hexagonal Ni$_{5}$Pd (space group P$\bar{6}$m2, No. 187) / MACE-MPA-0 (machine-learned potential) / ΔH$_{f}$ 0.1 eV per atom
monoclinic Ba$_{2}$Li$_{3}$N$_{4}$Ta (space group C2/c, No. 15) / LDA (remark: doubtful: it includes the strain energy of another functional's geometry) / ΔH$_{f}$ -1.3 eV per atom
monoclinic MoS$_{6}$SnW (space group Cm, No. 8) / SOGGA (remark: doubtful: it includes the strain energy of another functional's geometry) / ΔH$_{f}$ -0.6 eV per atom
cubic Rh$_{12}$Sb$_{3}$V (space group Im$\bar{3}$m, No. 229) / OFR2 (remark: doubtful: it includes the strain energy of another functional's geometry) / ΔH$_{f}$ -0.3 eV per atom
monoclinic CdRb$_{2}$S$_{4}$Zn$_{2}$ (space group C2/m, No. 12) / r2SCAN / ΔH$_{f}$ -1.1 eV per atom
monoclinic PtS$_{2}$Se$_{4}$Ta$_{2}$ (space group C2/m, No. 12) / r²SCAN+D3(BJ) / ΔH$_{f}$ -0.9 eV per atom
monoclinic AsIn$_{8}$N$_{4}$P$_{2}$Sb (space group Cm, No. 8) / HSE06 (remark: doubtful: it includes the strain energy of another functional's geometry) / ΔH$_{f}$ 0.2 eV per atom
Nb2CuSi2 (space group Immm) / HSE06 (remark: doubtful: it includes the strain energy of another functional's geometry) / ΔH$_{f}$ -0.6 eV per atom
tetragonal IrLa$_{8}$Pt$_{5}$ (space group I$\bar{4}$, No. 82) / MS-B86bl (remark: doubtful: it includes the strain energy of another functional's geometry) / ΔH$_{f}$ -0.9 eV per atom
orthorhombic NbPRh (space group Pnma, No. 62) / optB86b-vdW (remark: doubtful: it includes the strain energy of another functional's geometry) / ΔH$_{f}$ -0.9 eV per atom
Rb2PdP2 (space group Cmcm) / r2SCAN / ΔH$_{f}$ -0.6 eV per atom
tetragonal Hf$_{4}$N$_{4}$NbTa$_{3}$ (space group I4mm, No. 107) / r²SCAN+SOC / ΔH$_{f}$ -1.2 eV per atom
Ti3Cu2Ga (space group P4/mmm) / PET-MAD-S 1.6 (machine-learned potential) / ΔH$_{f}$ -0.2 eV per atom
orthorhombic SeSr$_{2}$Te$_{5}$ (space group Cmm2, No. 35) / HSE06 / ΔH$_{f}$ -0.9 eV per atom
W2S3Te (space group Cm) / r²SCAN-L (remark: doubtful: it includes the strain energy of another functional's geometry) / ΔH$_{f}$ -0.7 eV per atom
monoclinic AlAuLa$_{4}$Zn$_{2}$ (space group C2/m, No. 12) / PBEsol / ΔH$_{f}$ -0.4 eV per atom
monoclinic BaIrOS (space group P2$_{1}$/m, No. 11) / r2SCAN / ΔH$_{f}$ -1.5 eV per atom
monoclinic C$_{8}$HfMo$_{2}$TaZr$_{4}$ (space group C2/m, No. 12) / PBEsol / ΔH$_{f}$ -0.7 eV per atom
Ga2SiTe (space group I-42d) / MS-PBEl / ΔH$_{f}$ -0.1 eV per atom
orthorhombic MoSi$_{4}$Ti$_{3}$ (space group Cmc2$_{1}$, No. 36) / r²SCAN+SOC (remark: doubtful: it includes the strain energy of another functional's geometry) / ΔH$_{f}$ -0.7 eV per atom
BaSnO3 (space group R-3c) / RPA@r²SCAN (remark: doubtful: it includes the strain energy of another functional's geometry) / ΔH$_{f}$ -2.5 eV per atom
orthorhombic IrNi$_{5}$ (space group Amm2, No. 38) / r2SCAN / ΔH$_{f}$ 0.1 eV per atom
orthorhombic Au$_{6}$CuLa$_{8}$Li (space group Fmm2, No. 42) / BEEF-vdW (remark: doubtful: it includes the strain energy of another functional's geometry) / ΔH$_{f}$ -0.6 eV per atom
monoclinic Al$_{2}$AuZr$_{2}$ (space group C2/m, No. 12) / optB88-vdW (remark: doubtful: it includes the strain energy of another functional's geometry) / ΔH$_{f}$ -0.6 eV per atom